Computed values

We ran PBEsol on neutral C_i in Ca3Ge3Pd in Cmcm, #63 (28-atom cell, from the pure elements) and found that its E_f is 2.13 eV.
When the (100) face of Mo3Ta in P4/nmm, #129 (9.5 Å film) is calculated with r2SCAN, the E_surf is 3.68 J/m².
When the (10-10) surface of Mg3RhCu2 in P-3m1 (7.6 Å film) is calculated with PBEsol, the E_surf is 1.26 J/m².
When the (100) face of HfO6TaV in P42nm, #102 (4.7 Å film) is calculated with HSE06, the calculated band-gap energy is 2.91 eV.
We ran PET-OMat-S (machine-learned potential) on Al2CaTe4 in P4/nbm, #125 (remark: without LO-TO splitting) and found that its highest Γ-point phonon frequency is 356 cm⁻¹.
We ran r2SCAN on neutral Va_Co in CoNi2Pt2 in R3m, #160 (35-atom cell, from the pure elements) and found that its E_f is 1.21 eV.
When neutral Va_Pt in Ba2GaPt in R3m, #160 (28-atom cell, from the pure elements) is calculated with PET-MAD-S 1.6 (machine-learned potential), the E_f is 2.31 eV.
When the (100) face of Cl5CsPb2 in Immm, #71 (8.7 Å film) is calculated with PBEsol, the VBM depth below vacuum is 6.26 eV.
We ran HISS+SOC on Hf2S4Se2Zr in Cm, #8 (remark: doubtful) and found that its me* is 0.58 m₀.
We ran r2SCAN on Te_Sb (site 2 of 2) in AlAs2In3Sb2 in P3m1, #156 (1 in 8) (remark: doubtful) and found that its ΔE_sub is 0.06 eV.
We ran WC on a neutral Se vacancy (site 3 of 3) in a sheet of Hf2Pt2S3Se5 (36-atom cell, from the pure elements) (remark: doubtful: it includes the strain energy of another functional's geometry) and found that its E_f is 1.53 eV.
When the (11-20) face of CrN4Ti2Zr in R3m, #160 (4.6 Å film) is calculated with r2SCAN (remark: doubtful), the E_surf is 2.76 J/m².